At the hybrid DFT (HSE06) level, the (010) facet of löllingite (FeAs$_{2}$) (17.6 Å film) (remark: doubtful: the step to a band edge, which was taken from another method's bands, may not hold here) shows a calculated energy gap of 0.77 eV. Measurements on bulk FeAs2 (marcasite/loellingite type, Pnnm) find a band gap of 0.2 eV (300 to 550 K, thermal gap, from slope Eg/2kT, resistivity vs temperature).
At the DFT-PBE level, the (010) facet of Nb$_{2}$WMo$_{2}$ in Fmm2 (6.8 Å film) shows a calculated energy gap of 0.00 eV.